Computed values

free-standing (001) slab of polar orthorhombic (Pca21) Hf0.5Zr0.5O2 with 6 cation layers, polar axis c, Hf and Zr in alternating planes, 1×2 cell, with 2 OH⁻ on the positive face and 2 H⁺ on the negative face, doped with 1 Ba for Hf and 1 O vacancy per 53 Å² cell, dopants in the outermost cation layer at the negative face by LDA on r2SCAN+rVV10 geometries (remark: not checked against measurements) => solution energy (taking up rock-salt BaO and giving off monoclinic HfO2) -2.217 eV per Ba